Computed values

crystal	space group	case	functional	remark	result
Ti2V3C4	#12	-	PBEsol	-	lattice parameter a 9.722 angstrom; b 2.937 angstrom; cell length c 7.217 angstrom
Zr2TiVC4(11-20) surface	#160	6.3 Å thick layer	r²SCAN	-	surface energy per unit area 3.03 J/m^2
HfGa3	#69	-	AM05	-	computed energy gap 0.00 eV
MgCd2S3(100) surface	#36	18.4 Å thick layer	r²SCAN	-	surface energy per unit area 0.46 J/m^2
Pb6SSe3Te2	#25	Au_Pb defect (site 1 of 6), 1/24 substitution	HSE06	-	computed max. energy gap near EF 0.640 eV; computed highest occupied to lowest unoccupied eigenvalue gap 0.000 eV
ZrTaCoSi2	I-4m2	(100) surface, 3.8 Å film	HSE12s	doubtful: it includes the strain energy of another functional's geometry	surface energy per unit area 2.14 J/m^2
TaSnPtS6	-	neutral S vacancy (next to 1 Ta) in a sheet, 27-atom cell	r²SCAN	doubtful	E_vac − EF 5.11 eV
TaNb7As2P6	#8	neutral Vac_P defect (site 1 of 6), 32-atom supercell, referenced to the pure elements	HSE06	doubtful: it includes the strain energy of another functional's geometry	E_form 4.76 eV